A (100) surface slab of ordered Ba₀.₅Sr₀.₅Au₂ (thickness ≈ 7 Å, indexed as {11-20} in the underlying hexagonal cell) was studied in vdW-DF-C09, where its calculated band gap Eg equals 0.00 eV.